Simulation summary

Within rev-vdW-DF2, a two-dimensional (2D) nanosheet of GeC [P6<sub>3</sub>/mmc] (1 ML) is found to have a theoretical energy gap of 2.03 eV.

The (010) surface of B<sub>4</sub>N<sub>3</sub>P [Cm] (film thickness 6.8 Å) was studied in HSE06@PBE, where its theoretical energy gap equals 3.18 eV.

Within PBEsol, a (001) slab of Fe (around 10 angstroms thick, outermost iron swapped out for ruthenium) is found to have a theoretical energy gap of 0.00 eV.

TiZrSnSiO<sub>8</sub> [P-1] was studied in HSE06, where its theoretical energy gap equals 3.27 eV.